* GeSe (001) [Pnma] on top of CsBr (110) [Pm3̄m]: r2SCAN+rVV10 with HSE06 band edges valence-band offset (film minus the substrate) 1.76 eV, conduction-band offset (film minus the substrate) -2.47 eV
* Pnma Sr3SiO(010) on P4/mbm RbAlF4(001): r2SCAN+rVV10 with HSE06 band edges valence-band offset (film minus the substrate) 8.34 eV, conduction-band offset (film minus the substrate) -0.64 eV
* CuAlSe₂ (110) [I4̄2d] on top of Ga₂AsP (100) [P4̄m2] [zincblende (110)]: r2SCAN+rVV10 (remark: not checked against measurements) valence-band offset (film minus the substrate) -0.03 eV, conduction-band offset (film minus the substrate) 0.10 eV
* Cs₂PtCl₆ (111) [Fm3̄m] on top of NaYS₂ (0001) [R3̄m]: r2SCAN+rVV10 with HSE06 band edges valence-band offset (film minus the substrate) -2.22 eV, conduction-band offset (film minus the substrate) -2.24 eV
* ZnSnP₂ (100) [I4̄2d] on top of AlP (100) [F4̄3m], lattice match 2: DFT-HSE06 (remark: not checked against measurements) valence-band offset (film minus the substrate) 0.69 eV, conduction-band offset (film minus the substrate) 0.15 eV
* ZnIn₂Te₄ (100) [I4̄] on top of TiPtSn (100) [F4̄3m]: r2SCAN+rVV10 with HSE06 band edges valence-band offset (film minus the substrate) -0.25 eV, conduction-band offset (film minus the substrate) -0.01 eV
* PbSe (110) [Fm3̄m] on top of CuAlS₂ (110) [I4̄2d]: r2SCAN+rVV10 with HSE06 band edges valence-band offset (film minus the substrate) 0.52 eV
* F-43m CuI(110) on F-43m AlSb(110): r2SCAN+rVV10 with dielectric-dependent hybrid r2SCAN band edges (remark: not checked against measurements) valence-band offset (film minus the substrate) -0.67 eV, conduction-band offset (film minus the substrate) 0.59 eV
* CuInSe₂ (103) [I4̄2d] on top of CuAlSe₂ (103) [I4̄2d], lattice match 2: r2SCAN+rVV10 with dielectric-dependent hybrid r2SCAN band edges (remark: not checked against measurements) valence-band offset (film minus the substrate) 0.31 eV, conduction-band offset (film minus the substrate) -1.48 eV
* I-42d ZnSnP2(100) on I-42d MgGeP2(001): r2SCAN+rVV10 with dielectric-dependent hybrid r2SCAN band edges (remark: not checked against measurements) valence-band offset (film minus the substrate) 0.41 eV, conduction-band offset (film minus the substrate) -0.07 eV
* F-43m AlP(110) on I-42d CuInS2(110): DFT-HSE06 valence-band offset (film minus the substrate) -0.39 eV
* P42/nmc ZrO2(001) on P4/nmm BaHI(001): r2SCAN+rVV10 with HSE06 band edges valence-band offset (film minus the substrate) -2.83 eV, conduction-band offset (film minus the substrate) -0.63 eV